According to r2SCAN, LaCu4Ag (No. 216) has a volume of 15.9 Å3/atom.